r2SCAN run on HfGa2 [I4_1/amd, No. 141] finished: plasma frequency along the a axis = 4.5 eV, Drude plasma energy ħω_p in the c direction = 3.5 eV
r²SCAN+rVV10 and r²SCAN run on Sb8Se9S3 [P-1, No. 2] finished: frequency of the most intense IR-active phonon = 89 cm^-1, IR intensity of the most intense mode = 2697 km/mol, infrared intensity sum = 11271 km/mol, highest polar LO phonon frequency = 320 cm^-1